Calculations on the (010) face of SnBa3Cl2 (#71) (9.9 Å thin film) with DFT (PBEsol) yield an electronic DOS in a window of about ±0.2 eV centered on the Fermi energy of 0.374 states/eV per atom.
Calculations on Hf3S4SeTe (#8) with vdW-DF3-opt2 yield an electronic DOS in a window of about ±0.2 eV centered on the Fermi energy of 0.109 states/eV per atom.
With DFT (PBEsol), we obtain for a (110) film of MgAuSb (about 11 Å thick (on the ordered crystal's own axes)) an electronic DOS in a window of about ±0.2 eV centered on the Fermi energy of 0.232 states/eV per atom.
Calculations on a sheet of vanadium(IV) selenide (#64) (4-layer slab) with rVV10 yield an electronic DOS in a window of about ±0.2 eV centered on the Fermi energy of 0.306 states/eV per atom, a spin polarisation near the Fermi level of -60.33 % and a highest spin moment of any atom of 0.960 μ_B.
Calculations on the (100) surface of BaMnN3 (Cmcm) (8.3 Å film) with DFT (PBEsol) yield an electronic DOS in a window of about ±0.2 eV centered on the Fermi energy of 0.437 states/eV per atom.
Calculations on the (001) face of PtCaGe (#14) (7.0 Å thin film) with HSE06 hybrid DFT yield an electronic DOS in a window of about ±0.2 eV centered on the Fermi energy of 0.448 states/eV per atom.
With r2SCAN meta-GGA, we obtain for the (001) face of PdYMg (#62) (12.8 Å thin film) an electronic DOS in a window of about ±0.2 eV centered on the Fermi energy of 0.745 states/eV per atom.
With r2SCAN meta-GGA, we obtain for the (010) surface of Ni4GeSi3 (Pmn21) (10.4 Å film) (remark: doubtful) an electronic DOS in a window of about ±0.2 eV centered on the Fermi energy of 0.354 states/eV per atom.
Calculations on the (110) face of Au2Nb3 (#139) (7.2 Å thin film) with DFT (PBEsol) yield an electronic DOS in a window of about ±0.2 eV centered on the Fermi energy of 0.871 states/eV per atom.
With r2SCAN meta-GGA, we obtain for HfAg (P4/nmm) an electronic DOS in a window of about ±0.2 eV centered on the Fermi energy of 0.517 states/eV per atom and an average Fermi velocity of 4.831 10⁵ m/s.
Calculations on the (100) face of Cu2Pd5Hf (#139) (10.0 Å thin film) with N12 yield an electronic DOS in a window of about ±0.2 eV centered on the Fermi energy of 0.255 states/eV per atom.
With HSE12s, we obtain for the (10-10) face of NiPdGe (#189) (10.8 Å thin film) an electronic DOS in a window of about ±0.2 eV centered on the Fermi energy of 0.264 states/eV per atom.
Calculations on the (311) surface of Fe3Ge (Pm-3m) (6.5 Å film) with r2SCAN meta-GGA yield an electronic DOS in a window of about ±0.2 eV centered on the Fermi energy of 0.579 states/eV per atom, a spin polarisation near the Fermi level of -23.32 % and a highest spin moment of any atom of 2.979 μ_B.
With DFT (PBEsol), we obtain for a (001) film of nickel monosilicide (around 11 angstroms thick, outermost nickel swapped out for hafnium) an electronic DOS in a window of about ±0.2 eV centered on the Fermi energy of 0.387 states/eV per atom.
Calculations on a (110) film of Ti2NbSb (about 10 Å thick (on the ordered crystal's own axes), with As for the outermost Sb) with HSE06 hybrid DFT yield an electronic DOS in a window of about ±0.2 eV centered on the Fermi energy of 0.611 states/eV per atom.
Calculations on a (100) film of SrMg2PtGa (about 9 Å thick, with In for the outermost Ga) with HSE06 hybrid DFT yield an electronic DOS in a window of about ±0.2 eV centered on the Fermi energy of 0.460 states/eV per atom.
Calculations on a (010) film of TaW2Mo (about 11 Å thick (on the ordered crystal's own axes), with Ru for the outermost Mo) with DFT (PBEsol) yield an electronic DOS in a window of about ±0.2 eV centered on the Fermi energy of 0.627 states/eV per atom.
Calculations on AlGa2Ni2 (#164) with r2SCAN meta-GGA yield an electronic DOS in a window of about ±0.2 eV centered on the Fermi energy of 0.244 states/eV per atom.
Calculations on the (10-11) face of Mg3Ca (#194) (7.9 Å thin film) with DFT (PBEsol) yield an electronic DOS in a window of about ±0.2 eV centered on the Fermi energy of 0.760 states/eV per atom.
Calculations on the (100) face of CuPd2La2 (#71) (6.8 Å thin film) with r2SCAN meta-GGA yield an electronic DOS in a window of about ±0.2 eV centered on the Fermi energy of 0.885 states/eV per atom.
Calculations on the (100) surface of BaPdAlSi2 (I-4m2) (6.4 Å film) with DFT-LDA yield an electronic DOS in a window of about ±0.2 eV centered on the Fermi energy of 0.570 states/eV per atom.
Calculations on the (100) face of NbTiSb (#107) (7.0 Å thin film) with DFT (PBEsol) yield an electronic DOS in a window of about ±0.2 eV centered on the Fermi energy of 1.271 states/eV per atom.
Calculations on IrTaTi2 (#123) with WC yield an electronic DOS in a window of about ±0.2 eV centered on the Fermi energy of 0.907 states/eV per atom and an average Fermi velocity of 3.544 10⁵ m/s.
Calculations on Sn5NiY3 (#189) with SG4 yield an electronic DOS in a window of about ±0.2 eV centered on the Fermi energy of 0.598 states/eV per atom.
With HISS, we obtain for HfAsP (#129) an electronic DOS in a window of about ±0.2 eV centered on the Fermi energy of 0.281 states/eV per atom.
With HSE06 hybrid DFT, we obtain for the (001) face of Mn2Ge (#139) (12.3 Å thin film) (remark: doubtful) an electronic DOS in a window of about ±0.2 eV centered on the Fermi energy of 0.380 states/eV per atom and a spin polarisation near the Fermi level of -21.64 %.
With HSE12s, we obtain for a (10-11) film of hafnium diboride (around 15 Å in thickness) an electronic DOS in a window of about ±0.2 eV centered on the Fermi energy of 0.146 states/eV per atom.
With DFT (PBEsol), we obtain for the (10-10) face of Al4AgLaGe2 (#166) (6.1 Å thin film) (remark: doubtful) an electronic DOS in a window of about ±0.2 eV centered on the Fermi energy of 0.342 states/eV per atom.
With DFT (PBEsol), we obtain for the (001) face of Zn3Hf2 (#63) (8.4 Å thin film) an electronic DOS in a window of about ±0.2 eV centered on the Fermi energy of 1.050 states/eV per atom.
Calculations on the (100) face of NiFeHf6 (#139) (6.7 Å thin film) with HSE06 hybrid DFT yield an electronic DOS in a window of about ±0.2 eV centered on the Fermi energy of 0.740 states/eV per atom.
With r2SCAN+SOC, we obtain for Hf2MoPd (P4/mmm) an electronic DOS in a window of about ±0.2 eV centered on the Fermi energy of 0.630 states/eV per atom and an average Fermi velocity of 4.201 10⁵ m/s.
Calculations on the (100) surface of Ir2Rh (I4/mmm) (6.7 Å film) with DFT (PBEsol) yield an electronic DOS in a window of about ±0.2 eV centered on the Fermi energy of 1.580 states/eV per atom.